Computed values

[HSE06 ΔSCF] a-Al2O3/a-InGaZnO4 stack, added S atom (bonded to 1 O at 1.71 Å, 1 In at 2.43 Å, 1 Zn at 2.57 Å and 1 Ga at 2.65 Å; 0.7 Å into the amorphous InGaZnO4 from the interface) at an O vacancy with added S (charge +2; 0.7 Å into the amorphous InGaZnO4 from the interface) in a stack (remark: atoms' shifts narrowly missed their lab check; one small model of the interface; includes a wider rearrangement of the stack; atoms move off their sites): S 2p3/2 core-electron binding energy (CEBE) relative to E_v of amorphous InGaZnO4, after one-point calibration to experiment = 161.53 eV